According to PBE, CsNaCl2 (R-3m) has a single-crystal elastic constant C13 of 11.91 GPa, a single-crystal elastic constant C33 of 30.59 GPa and a single-crystal elastic constant C44 of 10.76 GPa.

According to PBEsol, SrIn2Ag (P4/mmm) has a single-crystal elastic constant C13 of 42.16 GPa, a single-crystal elastic constant C33 of 85.07 GPa, a single-crystal elastic constant C44 of 29.10 GPa, a Poisson's ratio from the Hill-averaged bulk and shear moduli of 0.314, an aggregate compressional wave velocity VP of 3.200 km/s and a vt (polycrystal) of 1.665 km/s.

According to PBE, IrCu (P-6m2) has a single-crystal elastic constant C13 of 128.1 GPa, a single-crystal elastic constant C33 of 343.4 GPa, a single-crystal elastic constant C44 of 51.92 GPa, a Poisson's ratio from the Hill-averaged bulk and shear moduli of 0.337, an aggregate compressional wave velocity VP of 4.688 km/s and a vt (polycrystal) of 2.323 km/s.

According to PBE, BeCdSi2P4 (I-4) has a single-crystal elastic constant C13 of 59.86 GPa, a single-crystal elastic constant C33 of 133.3 GPa, a single-crystal elastic constant C44 of 65.77 GPa, a Poisson's ratio from the Hill-averaged bulk and shear moduli of 0.242, an aggregate compressional wave velocity VP of 6.828 km/s and a vt (polycrystal) of 3.984 km/s.